compound  symmetry  theory  result
CuNi2Ba  R3m, No. 160  r2SCAN meta-GGA  reflectivity at 450 nm 53 %; reflectivity at 550 nm 54 %; reflectivity at 633 nm 54 %; reflectivity at 650 nm 54 %
AgPd2Mg2Sc5  P4/mbm, No. 127  r2SCAN meta-GGA  plasma frequency 2.75 eV; vF,rms 3.23 ×10⁵ m/s; interconnect figure of merit ρλ 23.4 ×10⁻¹⁶ Ω m²; ħω_p,min 2.28 eV; largest principal value of ωp 3.51 eV; ρ0λ along the best axis 17.8 ×10⁻¹⁶ Ω m²